Crystal & System & Theory & Remark & Result \\
\hline
clean TiN(100) surface & reaction [C6H4N3]* + Mo(CO)6 → [C6H4N3]Mo(CO)5* + CO at a full inhibitor layer of benzotriazole (bound by benzotriazole → C6H4N3* + ½ H2; 5.0 per nm²), less one molecule per cell,, 1.78 nm² cell, gas at 10 Pa & transition-state theory on rev-vdW-DF2//r2SCAN+rVV10 & not checked against measurements; from a constrained structure, not a true saddle; the final products' energy is unknown; with estimated vibrations & log10 of the net turnover frequency in s⁻¹ at 150 °C, neglecting competing reactions -53.2; log10 of the net turnover frequency in s⁻¹ at 250 °C, neglecting competing reactions -43.4; log10 of the net turnover frequency in s⁻¹ at 350 °C, neglecting competing reactions -36.7 \\
clean NiAl(110) surface & reaction [C4H9S]* + Ru(EtCp)2 → EtCp* + [C4H9S]Ru(EtCp) (Ru(EtCp)2 = bis(ethylcyclopentadienyl)ruthenium) at a full inhibitor layer of butanethiol (bound by BuSH → C4H9S* + ½ H2; 6.5 per nm²), 0.92 nm² cell, gas at 10 Pa & transition-state theory on r2SCAN+rVV10 & not checked against measurements; a surface atom is drawn up, over an unknown barrier; an inhibitor lifts off the surface, over an unknown barrier; crowded by its periodic images; from a constrained structure, not a true saddle; the final products' energy is unknown; with estimated vibrations & log10 of the net turnover frequency in s⁻¹ at 150 °C, neglecting competing reactions -57.2; log10 of the net turnover frequency in s⁻¹ at 250 °C, neglecting competing reactions -46.4; log10 of the net turnover frequency in s⁻¹ at 350 °C, neglecting competing reactions -39.0 \\
clean Ru(0001) & reaction HfCl4 → HfCl3* + Cl* at a full inhibitor layer of octylphosphonic acid (bound by OctPO3H2 → PC8H18O3* + ½ H2; 5.7 per nm²), 1.57 nm² cell, gas at 10 Pa & transition-state theory on rev-vdW-DF2//r2SCAN+rVV10 & not checked against measurements; from a constrained structure, not a true saddle; includes a rearrangement of the surface; the final products' energy is unknown; with estimated vibrations & log10 of the net turnover frequency in s⁻¹ at 150 °C, neglecting competing reactions -41.5; log10 of the net turnover frequency in s⁻¹ at 250 °C, neglecting competing reactions -33.7; log10 of the net turnover frequency in s⁻¹ at 350 °C, neglecting competing reactions -28.4 \\
methylated amorphous SiO2 (a model of SiOCH), with 2.8 Si-CH3 and 1.4 OH per nm², carrying the product of O-H* + MoCp2H2 → O-MoH2(C5H5)* + CpH & reaction MoH2(C5H5)* + H2 → MoH3(C5H5)* + H* (with that H on an atom that held the fragment), 1.45 nm² cell, gas at 10 Pa & transition-state theory on HSE06-D3(BJ)//r2SCAN+rVV10 & not checked against measurements; one patch of a glass that a learned potential made; the product can fall back, so it assumes a further step that takes 1 s; the slab may have a lower form; with estimated vibrations & log10 of the net turnover frequency in s⁻¹ at 150 °C, neglecting competing reactions -23.9; log10 of the net turnover frequency in s⁻¹ at 250 °C, neglecting competing reactions -21.5; log10 of the net turnover frequency in s⁻¹ at 350 °C, neglecting competing reactions -19.9; log10 of the net turnover frequency in s⁻¹ at 450 °C, neglecting competing reactions -18.7 \\
wurtzite CoO(0001) with 5.7 bridging OH per nm² (a model of native cobalt oxide) & reaction Ru(EtCp)2 → C14H17Ru* + H* (by C-H scission, and then H2O leaves to the gas; Ru(EtCp)2 = bis(ethylcyclopentadienyl)ruthenium) at a full inhibitor layer of 3-hexyne (bound by hexyne + H* → C6H11*; 2.8 per nm²), 1.40 nm² cell, gas at 10 Pa & transition-state theory on r2SCAN+rVV10 & not checked against measurements; from a constrained structure, not a true saddle; the highest top is that of the by-product's leaving; the true top may be higher; with estimated vibrations & log10 of the net turnover frequency in s⁻¹ at 150 °C, neglecting competing reactions -26.2; log10 of the net turnover frequency in s⁻¹ at 250 °C, neglecting competing reactions -21.4; log10 of the net turnover frequency in s⁻¹ at 350 °C, neglecting competing reactions -18.2 \\
bare Cu(111) & reaction Ru(EtCp)2 → C14H17Ru* + H* (by C-H scission; Ru(EtCp)2 = bis(ethylcyclopentadienyl)ruthenium) at a full inhibitor layer of butyltrihydroxysilane (bound by Si(nBu)(OH)3 → SiC4H11O3* + ½ H2; 5.4 per nm²), less one molecule per cell,, 1.48 nm² cell, gas at 10 Pa & transition-state theory on optB88-vdW//r2SCAN+rVV10 & not checked against measurements; a higher saddle may lie on the way; an unconfirmed saddle; assumes that the H is carried off; the inhibitors move aside, over an unknown barrier; the reference layer relaxed to a lower form; with estimated vibrations & log10 of the net turnover frequency in s⁻¹ at 150 °C, neglecting competing reactions -26.5; log10 of the net turnover frequency in s⁻¹ at 250 °C, neglecting competing reactions -21.5; log10 of the net turnover frequency in s⁻¹ at 350 °C, neglecting competing reactions -18.1 \\
clean W(110) & reaction C2H5S* + H2 → EtSH + H* at a full inhibitor layer of ethanethiol (bound by EtSH → C2H5S* + ½ H2; 6.1 per nm²), 1.48 nm² cell, gas at 10 Pa & transition-state theory on rev-vdW-DF2//r2SCAN+rVV10 & r2SCAN+rVV10 missed its lab check on layers' densities and losses; a higher saddle may lie on the way; an unconfirmed saddle; the loss may only thin the layer; the saddle covers only an earlier part of the step & log10 of the net turnover frequency in s⁻¹ at 150 °C, neglecting competing reactions -10.9; log10 of the net turnover frequency in s⁻¹ at 250 °C, neglecting competing reactions -7.5; log10 of the net turnover frequency in s⁻¹ at 350 °C, neglecting competing reactions -5.2; log10 of the net turnover frequency in s⁻¹ at 450 °C, neglecting competing reactions -3.6 \\
clean Mo(110) & reaction [C4H9S]* + Si(OH)(OtBu)3 → OH* + [C4H9S]Si(OtBu)3 (Si(OH)(OtBu)3 = tris(tert-butoxy)(hydroxy)silane) at a full inhibitor layer of butanethiol (bound by BuSH → C4H9S* + ½ H2; 5.9 per nm²), less one molecule per cell,, 1.54 nm² cell, gas at 10 Pa & transition-state theory on optB88-vdW//r2SCAN+rVV10 & not checked against measurements; a surface atom is drawn up, over an unknown barrier; from a constrained structure, not a true saddle; the final products' energy is unknown; with estimated vibrations & log10 of the net turnover frequency in s⁻¹ at 150 °C, neglecting competing reactions -80.6; log10 of the net turnover frequency in s⁻¹ at 250 °C, neglecting competing reactions -65.9; log10 of the net turnover frequency in s⁻¹ at 350 °C, neglecting competing reactions -55.9 \\
β-Si3N4(0001) with 6.0 OH and 6.0 NH per nm², carrying the product of O-H* + RuCp2 → O-Ru(C5H5)* + CpH & reaction Ru(C5H5)* + H2 → RuH(C5H5)* + H* (with that H on an atom that held the fragment), 1.50 nm² cell, gas at 10 Pa & transition-state theory on rev-vdW-DF2//r2SCAN+rVV10 & not checked against measurements; a higher saddle may lie on the way; an unconfirmed saddle; from a constrained structure, not a true saddle; the product can fall back, so it assumes a further step that takes 1 s; the slab has a lower form & log10 of the net turnover frequency in s⁻¹ at 150 °C, neglecting competing reactions -12.2; log10 of the net turnover frequency in s⁻¹ at 250 °C, neglecting competing reactions -12.0; log10 of the net turnover frequency in s⁻¹ at 350 °C, neglecting competing reactions -11.9; log10 of the net turnover frequency in s⁻¹ at 450 °C, neglecting competing reactions -11.8 \\
bare a-Al$_2$O$_3$ & reaction Ru(tmm)(CO)3 → RuC7H6O3* (in which its C bonds to the surface's O; Ru(tmm)(CO)3 = tricarbonyl(trimethylenemethane)ruthenium), 1.11 nm² cell, gas at 10 Pa & transition-state theory on HSE06-D3(BJ)//r2SCAN+rVV10 & r2SCAN+rVV10 missed its lab check on sticking probabilities; one patch of a glass that a learned potential made; the adsorbed molecule has a nearly broken bond; the product can fall back, so it assumes a further step that takes 1 s; with estimated vibrations & log10 of the net turnover frequency in s⁻¹ at 150 °C, neglecting competing reactions -0.5; log10 of the net turnover frequency in s⁻¹ at 250 °C, neglecting competing reactions -1.6; log10 of the net turnover frequency in s⁻¹ at 350 °C, neglecting competing reactions -3.7; log10 of the net turnover frequency in s⁻¹ at 450 °C, neglecting competing reactions -5.2 \\
hydroxylated rutile SnO$_2$ (110) slab with 4.7 terminal OH/nm² and 4.7 bridging OH/nm² & reaction O-H* + Hf(NMe2)4 → O-Hf(NMe2)3* + HNMe2 (Hf(NMe2)4 = tetrakis(dimethylamido)hafnium) at a full inhibitor layer of (dimethylamino)trimethylsilane (bound by SiMe3(NMe2) + H* → SiC3H9* + C2H7N; 2.3 per nm²), 1.29 nm² cell, gas at 10 Pa & transition-state theory on r2SCAN+rVV10 & not checked against measurements; a product has no bond to the surface, and might desorb; a surface atom is drawn up, over an unknown barrier; from a constrained structure, not a true saddle; may be too low, as electrons probably enter the slab's coarsely sampled conduction band; sensitive to the slab's thickness; with estimated vibrations & log10 of the net turnover frequency in s⁻¹ at 250 °C, neglecting competing reactions -21.9; log10 of the net turnover frequency in s⁻¹ at 350 °C, neglecting competing reactions -19.2 \\
bare Si0.5Ge0.5(100), with buckled dimers (p(2×2)) & reaction Si3H8 → Si2H5* + SiH3*, 1.22 nm² cell, gas at 10 Pa & transition-state theory on r2SCAN+rVV10 & this method missed its lab check on sticking probabilities; a lower path may exist; one random arrangement of the alloy; with estimated vibrations & log10 of the net turnover frequency in s⁻¹ at 150 °C, neglecting competing reactions 1.6; log10 of the net turnover frequency in s⁻¹ at 250 °C, neglecting competing reactions 1.1; log10 of the net turnover frequency in s⁻¹ at 350 °C, neglecting competing reactions 0.7; log10 of the net turnover frequency in s⁻¹ at 450 °C, neglecting competing reactions 0.5 \\
a-HfO$_2$ surface covered with fluorine at 6.7 atoms/nm² & reaction MoO2Cl2 → MoO2Cl* + Cl* (with one of the surface's O pulled off it and onto the Mo in the product's settled form), 1.19 nm² cell, gas at 10 Pa & transition-state theory on ωB97M-V//r2SCAN+rVV10 & r2SCAN+rVV10 missed its lab check on sticking probabilities; includes a rearrangement of the surface; one patch of a glass that a learned potential made; the product can fall back, so it assumes a further step that takes 1 s; the slab has a lower form & log10 of the net turnover frequency in s⁻¹ at 150 °C, neglecting competing reactions 4.3; log10 of the net turnover frequency in s⁻¹ at 250 °C, neglecting competing reactions 4.2; log10 of the net turnover frequency in s⁻¹ at 350 °C, neglecting competing reactions 2.4; log10 of the net turnover frequency in s⁻¹ at 450 °C, neglecting competing reactions 0.2 \\
hydroxylated wurtzite ZnO(0001), with 5.6 bridging OH per nm² & reaction O-H* + Hf(NMe2)4 → O-Hf(NMe2)3* + HNMe2 (Hf(NMe2)4 = tetrakis(dimethylamido)hafnium) at a full inhibitor layer of aniline (bound by aniline + OH* → C6H6N* + H2O; 4.9 per nm²), 1.44 nm² cell, gas at 10 Pa & transition-state theory on optB88-vdW//r2SCAN+rVV10 & not checked against measurements; from a constrained structure, not a true saddle; the final products' energy is unknown; the polar slab has an unscreened field; with estimated vibrations & log10 of the net turnover frequency in s⁻¹ at 150 °C, neglecting competing reactions -80.3; log10 of the net turnover frequency in s⁻¹ at 250 °C, neglecting competing reactions -66.4; log10 of the net turnover frequency in s⁻¹ at 350 °C, neglecting competing reactions -57.0 \\